Computed values

Compound & Space group & Case & Method & Remark & Result \\
\hline
aqueous oxidation of the Ge-Ge bond of GeH(GeH3)(SiH3)-GeH3 (a cluster model of SiGe) by peracetic acid & - & 3 further explicit waters, etchant at 1 mol/L, one-step oxidation & ωB97M-V/C-PCM//B3LYP-D4 & this method missed its lab check & ΔG(separated reactants → reactant complex) at 25 °C 39.3 kJ/mol; Gibbs free energy change from the separated reactants to the product complex at 25 °C -305.1 kJ/mol \\
otherwise clean Si(001)-2×1, calculated in a cell of four dimers & - & reaction Cl* + H* → HCl(g) (recombinative desorption) at the two atoms of one dimer (Si-Cl and Si-H), 1.18 nm² cell & HSE06-D3(BJ)//r2SCAN+rVV10 & r2SCAN+rVV10 missed its lab check on barriers; no saddle was found & E_act 2.85 eV \\
wurtzite AlN with Yb on 4.17% of the cation sites & - & stress-free, one quasi-random Al46Yb2N48 cell, uniform polarization reversal through the layered hexagonal structure & LDA & the same calculation in r2SCAN+rVV10 missed its lab check; real films switch at far lower fields & E_c (intrinsic, max. path slope, forward) 26.4 MV/cm; intrinsic E_c from the steepest slope of the path (backward) 26.4 MV/cm \\
wurtzite AlN with 41.7% Y on the cation sublattice & - & stress-free, one quasi-random Al28Y20N48 cell, single domain & r2SCAN+rVV10 & this method missed its lab check & piezoelectric charge coefficient (d33) 25.9 pm/V; piezoelectric charge coefficient (d31) -11.2 pm/V; piezoelectric charge coefficient (d15) -5.9 pm/V; effective piezoelectric coefficient d33,f of a clamped film along c 11.87 pm/V \\
H-terminated 4H-SiC(0001) (one H per surface Si atom) & - & band of the bend of SiH bonded to three C (8 modes per cell) at the reacting site after the step Si-H* + HfCl4 → Si-HfCl3* + HCl, 1.0 nm² cell & GGA-PBEsol & not checked against measurements; the product may have lower forms; less sure, as it couples to atoms that were held; rough, from few k-points & in-plane IR intensity per cell (x + y) 3000 km/mol \\
low-cristobalite SiO2(101) (single-silanol coverage: 4.9 nm⁻²) & - & band of the O-H stretch of OH bonded to Hf and Zr (one mode per cell) at the reacting site after the step Hf-O-H* + ZrCl4 → Hf-O-ZrCl3* + HCl (earlier: HfCl4 binds at O-H and loses Cl as HCl, then H2O replaces the grafted group's Cl with OH, releasing HCl (three times)), 1.6 nm² cell & rev-vdW-DF2 & such values missed their lab check in r2SCAN+rVV10; the product may have lower forms & harmonic vibrational frequency 3669 cm^-1 \\
amorphous In-Ga-Zn-O (In:Ga:Zn = 1:3:2) & - & O atom (bonded to 2 Ga and 1 Zn; 2.86 Å from the defect) at interstitial H (charge +1; as a hydroxyl; nearest metals Ga at 2.5 Å, In at 2.6 Å, Zn at 2.7 Å, Ga at 2.9 Å and Ga at 3.3 Å) & LAK on r2SCAN geometries & such values missed their lab check; a learned potential made the glass & ¹⁷O quadrupole coupling constant (C_Q) 5.53 MHz \\
amorphous indium zinc oxide with an atomic In:Zn ratio of 1:1 & - & O atom (bonded to 3 In and 1 Zn at 2.05 to 2.39 Å), defect-free, quenched sample 4 & LAK on r2SCAN geometries & such values missed their lab check; a learned potential made the glass & ¹⁷O quadrupole coupling constant (C_Q) 2.33 MHz \\
entrance-channel complex of the gas-phase IrCl3 + SiH4 → Ir(SiH3)Cl2 + HCl silylation & - & triplet & PBE0-D3(BJ)//ωB97X-D3(BJ) & not checked against measurements; strong spin-orbit coupling is left out & H − H(separated reactants) at 298 K -117.3 kJ/mol \\
amorphous In-Ga-Zn oxide (In:Ga:Zn = 2:1:1) & - & O atom (bonded to 2 In, 1 Ga and 1 Zn; 2.63 Å from the defect) at an O vacancy (charge 0; the missing O was bonded to 2 In and 2 Zn; nearest metals Zn at 1.6 Å, Zn at 1.9 Å, In at 2.1 Å, In at 2.5 Å and Ga at 3.4 Å) & HSE06 on r2SCAN geometries & such values missed their lab check; a learned potential made the glass & ¹⁷O quadrupole coupling constant (C_Q) -1.79 MHz \\
amorphous In-Ga-Zn-O (In:Ga:Zn = 1:3:6) & - & O atom (bonded to 1 Ga and 2 Zn at 1.83 to 2.07 Å), defect-free, quenched sample 4 & r2SCAN with semicore states & such values missed their lab check; a learned potential made the glass & ¹⁷O quadrupole coupling constant (C_Q) -4.06 MHz \\
gaseous (allyl)(cyclopentadienyl)palladium (PdCp(allyl)) & - & Pd atom (bonded to 8 C), isolated molecule & r2SCAN+rVV10 & - & distance from Pd to its nearest bonded C neighbour 2.06 Å; largest bond length d(Pd–C) 2.42 Å \\
gas-phase pre-insertion complex of MoCl5 and SiCl2 leading to Mo(SiCl3)Cl4 & - & doublet & r2SCAN-D4//ωB97X-D3(BJ) & not checked against measurements & H − H(separated reactants) at 298 K -51.8 kJ/mol \\
polar orthorhombic (space group No. 29) ZrO2 co-substituted with Y (12.5% of cation sites) and Ti (6.25% of cation sites) plus compensating O-site vacancies (3.12% of O sites) & - & stress-free, one quasi-random Zr26Y4Ti2O62 cell, uniform polarization reversal with oxygen crossing the cation planes, through Pbcm & r2SCAN+rVV10 & not checked against measurements; the polar phase is strongly distorted & ferroelectric switching barrier 134.6 meV per formula unit; reaction energy of polarization switching, E_final − E_initial, without dopant rearrangement 39.3 meV per formula unit; ferroelectric polarization P_s along c, half of the total reversal 2P_s 70.5 μC cm⁻² \\
gas-phase dissociative electron attachment e⁻ + BMe2Cl → BMe2⁻ + Cl & - & - & r2SCAN-D4//ωB97X-D3(BJ) & not checked against measurements & thermodynamic threshold (T = 0 K) 5.37 eV \\
the 180° domain wall on (100) in polar orthorhombic (Pca21) Hf0.75Ce0.25O2 & - & with the tetragonal pattern kept and the polar layers shifted by half a cell, cations ordered with one Ce in each 12-atom cell & LDA on r2SCAN+rVV10 geometries & not checked against measurements; the cell's two walls may interact & domain wall energy per unit area 261.2 mJ/m²; domain-wall migration barrier for a one-step shift of the whole wall, with O staying in its cation tetrahedron 26.0 mJ/m² \\
an adlayer of atomic Br on Si-terminated HfSi(210) (axes b < c < a) & - & 1.07 nm² cell & rev-vdW-DF2 & - & Φ at 0.9 adsorbates per nm² 4.91 eV; mean net charge per adsorbate from Bader analysis, coverage 0.9 per nm² -0.58 e; Φ at 1.9 adsorbates per nm² 5.25 eV; mean net charge per adsorbate from Bader analysis, coverage 1.9 per nm² -0.55 e; Φ at 2.8 adsorbates per nm² 5.56 eV; mean net charge per adsorbate from Bader analysis, coverage 2.8 per nm² -0.54 e \\
aqueous conversion of [Ni(C7H4O3)(H2O)4] (octahedral, triplet, ligand bound by 1 carboxyl O and 1 phenolic O) to [Ni(C7H5O3)(OH)(H2O)4] (octahedral, triplet, ligand bound by 1 carboxyl O, protonated at phenolic O) & - & balanced by liquid water; ligand, in any protonation state: salicylate & LC-ωPBE-D3(BJ)/SMD//B3LYP-D4 with no outer waters & not checked against measurements & standard Gibbs energy change at 25 °C 31.7 kJ/mol \\
CF3COF⁻(g) → CF2CFO⁻(g) + F(g) & - & parent molecule: trifluoroacetyl fluoride & ωB97M-V//ωB97X-D3(BJ) & not checked against measurements & 0 K dissociation energy 3.40 eV \\
beta-Si3N4 & - & H_i–Ge_Si pair, charge 0, spin 1/2, about Cs symmetry, nucleus: Ge with 3 N at 1.85 to 1.88 Å, part of the defect and with the most spin & DD-PBE0 on HSE06 geometries & this charge is never the stable one & e²qQ/h of ⁷³Ge 15.3 MHz; Voronoi spin population of the atom 0.515 electrons \\
gaseous ZrCl4 & - & 10 Pa in 100 Pa of N2 & r2SCAN-D4//PBE0-D3(BJ) & not checked against measurements & log10 of the thermodynamic equilibrium fraction of formula units found as monomers at T = 100 °C 0.0; log10 of the thermodynamic equilibrium fraction of formula units found as monomers at T = 200 °C 0.0; log10 of the thermodynamic equilibrium fraction of formula units found as monomers at T = 300 °C 0.0; log10 of the thermodynamic equilibrium fraction of formula units found as monomers at T = 400 °C 0.0 \\
gaseous Ru(C4H6)(CO)⁺ & - & doublet, cation of: (butadiene)(carbonyl)ruthenium & ωB97X-D3(BJ) & - & shortest central atom–ligand distance d(Ru–C) 1.970 Å; longest Ru–C distance from the central atom to a ligand 2.258 Å; C-Ru-C4H6 angle 132 degrees \\
the reaction IrO(CH2CHCH2)* → Ir(CH2CHCH2)* + O* on Ir(111) & - & - & harmonic transition-state theory on optB88-vdW//rev-vdW-DF2 & the same calculation in rev-vdW-DF2 missed its lab check on barriers & log10 of the forward rate constant in s⁻¹ at 200 °C 8.8; log10 of the forward rate constant in s⁻¹ at 300 °C 9.6; log10 of the forward rate constant in s⁻¹ at 400 °C 10.1; log10 of the reverse rate coefficient in s⁻¹ per surface site at 300 °C, for unit coverages of the reacting species 7.7 \\
gas-phase ion-pair formation e⁻ + RuCpMe → RuCp⁺ + CH3⁻ + e⁻ & - & - & PBE0-D3(BJ)//ωB97X-D3(BJ) & not checked against measurements & thermodynamic threshold (T = 0 K) 8.68 eV \\
Al-terminated γ-TiAl(110) surface with adsorbed Al(CH3CH(CH2)CH3)2Cl & - & - & rev-vdW-DF2 & this method missed its lab check on binding energies; some starts fell apart, so it may be short-lived & adsorption Gibbs free energy ΔG_ads(T, p) at T = 200 °C and p = 10 Pa, harmonic approximation -0.06 eV; adsorption Gibbs free energy ΔG_ads(T, p) at T = 300 °C and p = 10 Pa, harmonic approximation 0.24 eV; adsorption Gibbs free energy ΔG_ads(T, p) at T = 400 °C and p = 10 Pa, harmonic approximation 0.54 eV \\
formation of the MoCl3⁺/H⁻ ion pair in electron collisions with free MoHCl3 molecules & - & - & ωB97M-V//ωB97X-D3(BJ) & not checked against measurements & thermodynamic threshold (T = 0 K) 10.70 eV \\
hydroxyl-covered β-Ga2O3(010) surface bearing 5.8 terminal and 5.8 bridging OH groups nm⁻² & - & reaction O-H* + HfCl4 → O-HfCl3* + HCl (first ligand exchange), 1.37 nm² cell & r2SCAN+rVV10 & not checked against measurements & pre-reaction adsorption energy, negative when bound -2.58 eV; reaction energy ΔE, separated reactants → separated products -0.76 eV; E_rxn at the most stable site found (separated products vs. separated reactants) -2.04 eV; energy change from separated reactants to products still adsorbed on the surface -0.98 eV; desorption energy E_des (gaseous product) 0.22 eV \\
gas-phase reaction CoCp(CO) + HOSiH2OSiH2OH → CoH(OSiH2OSiH2OH)Cp(CO) & - & second reactant: a molecular model of a pair of neighbouring silanols; surface modeled: silica & transition-state theory with Eckart tunneling on ωB97M-V//ωB97X-D3(BJ) & not checked against measurements; a proton relay through the neighboring OH wasn't searched, and can be far lower; needs a change of spin, so may be far slower & decadic logarithm of the infinite-pressure rate coefficient in cm³ s⁻¹ molecule⁻¹ for the singlet route at 100 °C -28.6; decadic logarithm of the infinite-pressure rate coefficient in cm³ s⁻¹ molecule⁻¹ for the singlet route at 200 °C -26.3; decadic logarithm of the infinite-pressure rate coefficient in cm³ s⁻¹ molecule⁻¹ for the singlet route at 300 °C -24.7; decadic logarithm of the infinite-pressure rate coefficient in cm³ s⁻¹ molecule⁻¹ for the singlet route at 400 °C -23.6 \\
amorphous In-Ga-Zn-O (In:Ga:Zn = 2:1:3) & - & Zn atom (bonded to 4 O; to 5 O without the defect; 3.66 Å from the defect) at interstitial H (charge +1; as a hydroxyl; nearest metals Zn at 2.3 Å, In at 2.3 Å, Zn at 2.4 Å, Ga at 2.7 Å and Zn at 3.0 Å) & r²SCAN & such values missed their lab check; a learned potential made the glass & C_Q (e²qQ/h) of ⁶⁷Zn -18.9 MHz; electric-field-gradient (EFG) asymmetry η 0.47 \\
gaseous HfCp(OH)3 & - & name: (cyclopentadienyl)trihydroxohafnium & ωB97M-V//ωB97X-D3(BJ) & not checked against measurements & IP_vert 9.06 eV; first adiabatic ionization energy 8.26 eV \\
orthorhombic NbIrSi & #62 & r2SCAN structure, axes b < a < c & GGA-PBEsol & - & a-axis ρ₀λ figure of merit in the constant-mean-free-path approximation 48.7 ×10⁻¹⁶ Ω m²; ρ₀λ product along b (constant mean free path approximation) 34.9 ×10⁻¹⁶ Ω m²; c-axis ρ₀λ figure of merit in the constant-mean-free-path approximation 55.3 ×10⁻¹⁶ Ω m²; constant-mean-free-path ρλ (harmonic mean over the three principal axes) 44.6 ×10⁻¹⁶ Ω m² \\
gas-phase proton-transfer reaction WO2Cl2 + HCOOH → WO2(HCOO)Cl + HCl & - & - & CCSD(T)//ωB97X-D3(BJ) & the same calculation in ωB97M-V missed its lab check on activation energies; a lower saddle may exist; its basis overbinds saddles with such heavy atoms, so the barrier is probably too low & activation enthalpy ΔH‡ at 298 K for the singlet pathway from isolated reactants 25.3 kJ/mol \\